Calculated properties

Crystal	Space group	Case	Method	Remark	Result
bare NiSi(010), in the setting Pnma, whose b is the shortest axis	-	C atom (in CH3; bonded to 3 H, and to Si of the surface; one of 2 alike) of reacted InMe3 (split into CH3In (on Ni and Si) and 2 × CH3 (on Si)), coverage 0.89 per nm²	PBEsol ΔSCF on r2SCAN+rVV10 geometries	not checked against measurements; the thin slab distorts; the surface is metastable, as it has a lower form; other products may be lower	core-level C 1s binding-energy shift (relative to C bonded to 3 H and In in gaseous InMe3, after adding the adsorbate-free surface's work function) -1.09 eV
Si(100)-(2×1) with the dangling bond of every dimer atom saturated by one H	-	C atom (in C5H6F3O2; bonded to 3 F and C) of reacted trifluoroacetylacetone (enol) (turned into C5H6F3O2 (with H from the slab, on Si)), surface coverage 0.85 nm⁻²	PBEsol ΔSCF on r2SCAN+rVV10 geometries	not checked against measurements; other products may be lower	core-level C 1s binding-energy shift (relative to C bonded to 3 F and C in gaseous Htfac) -1.60 eV
surface of dried amorphous SiO2, with exposed Si atoms under strain and 1.4 free OH per square nanometre	-	C atom (bonded to H, O and C) of intact adsorbed butanal, surface coverage 0.69 nm⁻²	PBEsol ΔSCF on r2SCAN+rVV10 geometries	not checked against measurements; one small patch, and a learned potential made the glass; the surface is metastable, as it has a lower form; at best metastable, as a reacted form is lower; less sure, as electrons probably drifted into a level that the hole pulls down	core-level C 1s binding-energy shift (relative to C bonded to H, O and C in gaseous butanal) 0.59 eV
OH-terminated amorphous HfO2 (6.7 OH nm⁻²)	-	C atom (bonded to 2 H, O and C) of intact adsorbed BuOH, surface coverage 0.84 nm⁻²	PBEsol ΔSCF on r2SCAN+rVV10 geometries	not checked against measurements; one small patch, and a learned potential made the glass	core-level C 1s binding-energy shift (relative to C bonded to 2 H, O and C in gaseous BuOH) -0.83 eV
bare TiN(100) surface	-	C atom (bonded to 2 H and 2 C; one of 2 alike) of intact adsorbed BuNH2, surface coverage 0.86 nm⁻²	PBEsol ΔSCF on r2SCAN+rVV10 geometries	not checked against measurements; the hole is probably overscreened in this small cell	core-level C 1s binding-energy shift (relative to C bonded to 2 H and 2 C in gaseous BuNH2, 1.52 and 1.52 Å from its heavy neighbours, after adding the adsorbate-free surface's work function) -1.35 eV
clean (110) surface of molybdenum	-	C atom (bonded to 2 H, N and C; one of 3 alike) of intact adsorbed NEt3, surface coverage 0.89 nm⁻²	PBEsol ΔSCF on r2SCAN+rVV10 geometries	not checked against measurements	core-level C 1s binding-energy shift (relative to C bonded to 2 H, N and C in gaseous NEt3, after adding the adsorbate-free surface's work function) -0.61 eV
hydroxylated α-Al2O3(0001) surface with 15.3 bridging OH groups per nm²	-	C atom (in C3H8HfN; bonded to 3 H and N) of the adsorbed product of the step O-H* + (O)2Hf(NEtMe)2* → (O)3Hf(NEtMe)* + HNEtMe (earlier: Hf(NEtMe)4 binds at O-H and loses NEtMe as HNEtMe, then the grafted group loses NEtMe as HNEtMe to another O-H), surface coverage 0.73 nm⁻²	HSE06 ΔSCF on r2SCAN+rVV10 geometries	not checked against measurements; the product may have lower forms	core-level C 1s binding-energy shift (relative to C bonded to 3 H and N in gaseous Hf(NEtMe)4) -0.92 eV
bare (0001)-oriented β-Si3N4 surface	-	C atom (bonded to 3 H and C) of intact adsorbed EtSH, surface coverage 0.67 nm⁻²	r2SCAN ΔSCF on r2SCAN+rVV10 geometries	not checked against measurements; the surface is metastable, as it has a lower form; at best metastable, as a reacted form is lower	core-level C 1s binding-energy shift (relative to C bonded to 3 H and C in gaseous EtSH) 0.04 eV; initial-state part of the C 1s shift (relative to C bonded to 3 H and C in gaseous EtSH) 1.12 eV; final-state (screening) part of the C 1s shift (relative to C bonded to 3 H and C in gaseous EtSH) -1.08 eV
hydroxylated m-ZrO2(-111) at a bridging OH coverage of 4.5 nm⁻²	-	C atom (in C7H11HfN; bonded to H, 2 C and Hf; one of 5 alike) of the adsorbed product of the step O-H* + O-Hf(C5H5)(NMe2)2* → (O)2Hf(C5H5)(NMe2)* + HNMe2 (earlier: HfCp(NMe2)3 binds at O-H and loses NMe2 as HNMe2), surface coverage 0.75 nm⁻²	PBEsol ΔSCF on r2SCAN+rVV10 geometries	not checked against measurements; the product may have lower forms	core-level C 1s binding-energy shift (relative to C bonded to H, 2 C and Hf in gaseous HfCp(NMe2)3) -0.41 eV
H/Si0.5Ge0.5(100)-(2×1) with two H per dimer, one on each atom	-	C atom (in C4F6; bonded to 2 F and C, and to Si of the surface) of reacted hexafluorobutadiene (inserted into a surface Ge-Si bond), surface coverage 0.82 nm⁻²	r2SCAN ΔSCF on r2SCAN+rVV10 geometries	not checked against measurements; one random arrangement of the alloy; other products may be lower	core-level C 1s binding-energy shift (relative to C bonded to 2 F and C in gaseous C4F6) -2.46 eV; initial-state part of the C 1s shift (relative to C bonded to 2 F and C in gaseous C4F6) -0.64 eV; final-state (screening) part of the C 1s shift (relative to C bonded to 2 F and C in gaseous C4F6) -1.82 eV
bare CoSi2(111), ending in a Si-Co-Si trilayer	-	C atom (in C2H5; bonded to 2 H and C, and to Si of the surface; one of 2 alike) of reacted AlEt3 (split into C2H5Al (on Co and Si) and 2 × C2H5 (on Si)), coverage 0.91 per nm²	PBEsol ΔSCF on r2SCAN+rVV10 geometries	not checked against measurements; other products may be lower	core-level C 1s binding-energy shift (relative to C bonded to 2 H, C and Al in gaseous AlEt3, after adding the adsorbate-free surface's work function) -0.75 eV
bare cubic TaN(100), distorted	-	C atom (in C3H5O2; bonded to 3 H and C) of reacted EtCOOH (split into C3H5O2 (on Ta) and H (on Ta)), coverage 0.65 per nm²	RPBE ΔSCF on r2SCAN+rVV10 geometries	not checked against measurements; the thin slab distorts; the surface is metastable, as it has a lower form; the slab is probably too thin, so it may be 0.4 eV off; other products may be lower; the hole is probably overscreened in this small cell; a charge-transfer final state, so the main line may lie higher	core-level C 1s binding-energy shift (relative to C bonded to 3 H and C in gaseous EtCOOH, after adding the adsorbate-free surface's work function) -1.48 eV
clean (0001) surface of ruthenium	-	C atom (bonded to 3 H and Pt) of intact adsorbed Pt(MeCp)Me3, surface coverage 0.99 nm⁻²	RPBE ΔSCF on r2SCAN+rVV10 geometries	not checked against measurements; partly dissociated, with a bond stretched by over 18%; at best metastable, as a reacted form is lower; a charge-transfer final state, so the main line may lie higher	core-level C 1s binding-energy shift (relative to C bonded to 3 H and Pt in gaseous Pt(MeCp)Me3, after adding the adsorbate-free surface's work function) -0.60 eV
4H-SiC	P63mc	interstitial F next to interstitial O, 4H polytype, charge +1, on the C site with 4 Si at 1.88 to 1.90 Å, atom: C with 1 O at 1.40 Å, 1 F at 1.46 Å and 2 Si at 1.87 Å, 1.4 Å from the defect	r2SCAN ΔSCF	such values missed their lab check	core-level C 1s binding-energy shift (relative to the same site in the perfect crystal) 4.86 eV; core-level C 1s binding-energy shift (relative to the mean over C's sites in the perfect crystal) 4.84 eV; initial-state part of the C 1s shift (relative to the same site in the perfect crystal) 4.26 eV; final-state (screening) part of the C 1s shift (relative to the same site in the perfect crystal) 0.60 eV
clean (111) surface of rhodium	-	C atom (bonded to 3 H, and to Rh of the surface) of intact adsorbed AlMe2Cl, surface coverage 1.01 nm⁻²	RPBE ΔSCF on r2SCAN+rVV10 geometries	not checked against measurements; partly dissociated, with a bond stretched by over 18%; at best metastable, as a reacted form is lower	core-level C 1s binding-energy shift (relative to C bonded to 3 H and Al in gaseous AlMe2Cl, after adding the adsorbate-free surface's work function) -1.31 eV
bare AlN(10-10) surface	-	C atom (in C5H7O2; bonded to 3 H and C; C-C 1.53 Å) of reacted acetylacetone (enol) (split into C5H7O2 (on Al and N) and H (on N)), surface coverage 1.08 nm⁻²	r2SCAN ΔSCF on r2SCAN+rVV10 geometries	not checked against measurements; other products may be lower	core-level C 1s binding-energy shift (relative to C bonded to 3 H and C in gaseous Hacac, 1.50 Å from its heavy neighbour) -2.20 eV; initial-state part of the C 1s shift (relative to C bonded to 3 H and C in gaseous Hacac, 1.50 Å from its heavy neighbour) -0.74 eV; final-state (screening) part of the C 1s shift (relative to C bonded to 3 H and C in gaseous Hacac, 1.50 Å from its heavy neighbour) -1.46 eV
OH-terminated amorphous InGaZnO4 (6.9 OH nm⁻²)	-	C atom (bonded to H and 2 C, and to Ga of the surface) of intact adsorbed InCp, surface coverage 0.86 nm⁻²	PBEsol ΔSCF on r2SCAN+rVV10 geometries	not checked against measurements; one small patch, and a learned potential made the glass; the surface is metastable, as it has a lower form; partly dissociated, with a bond stretched by over 18%	core-level C 1s binding-energy shift (relative to C bonded to H, 2 C and In in gaseous InCp) -1.30 eV
bare GaAs(110) surface	-	C atom (in C2H5; bonded to 3 H and C) of reacted ZnEt2 (split into C2H5Zn (on As) and C2H5 (on Ga)), surface coverage 0.74 nm⁻²	PBEsol ΔSCF on r2SCAN+rVV10 geometries	not checked against measurements; other products may be lower	core-level C 1s binding-energy shift (relative to C bonded to 3 H and C in gaseous ZnEt2) -1.10 eV
Ir(111), with a quarter layer of O in fcc hollows (2×2)	-	C atom (bonded to 3 H and Si; one of 3 alike) of intact adsorbed SiHMe3, coverage 0.98 per nm²	RPBE ΔSCF on r2SCAN+rVV10 geometries	not checked against measurements; at best metastable, as a reacted form is lower	core-level C 1s binding-energy shift (relative to C bonded to 3 H and Si in gaseous SiHMe3, after adding the adsorbate-free surface's work function) -0.52 eV
Y2O3(111) (bixbyite, clean surface)	-	C atom (in C2H3O2; bonded to 3 H and C) of reacted acetic acid (split into C2H3O2 (on Y) and H (on O)), surface coverage 0.52 nm⁻²	HSE06 ΔSCF on r2SCAN+rVV10 geometries	not checked against measurements; other products may be lower	core-level C 1s binding-energy shift (relative to C bonded to 3 H and C in gaseous AcOH) -1.02 eV
bare RuAl(110)	-	C atom (bonded to H and 2 C, and to Ru of the surface) of intact adsorbed NiCp2, coverage 1.00 per nm²	r2SCAN ΔSCF on r2SCAN+rVV10 geometries	not checked against measurements; partly dissociated, with a bond stretched by over 18%	core-level C 1s binding-energy shift (relative to C bonded to 4 H in gaseous CH4, after adding the adsorbate-free surface's work function) -2.18 eV; initial-state part of the C 1s shift (relative to C bonded to 4 H in gaseous CH4, after adding the adsorbate-free surface's work function) 2.13 eV; final-state (screening) part of the C 1s shift (relative to C bonded to 4 H in gaseous CH4, after adding the adsorbate-free surface's work function) -4.31 eV
clean (110) surface of tungsten	-	C atom (in C5MoO5; bonded to O and Mo, and to 3 W of the surface; C-O 1.39 Å, C-Mo 2.22 Å, C-surface W 2.12 to 2.23 Å) of the adsorbed product of the step Mo(CO)6 → Mo(CO)5* + CO*, surface coverage 0.88 nm⁻²	PBEsol ΔSCF on r2SCAN+rVV10 geometries	not checked against measurements; the product may have lower forms	core-level C 1s binding-energy shift (relative to C bonded to O and Mo in gaseous hexacarbonylmolybdenum, after adding the adsorbate-free surface's work function) -3.98 eV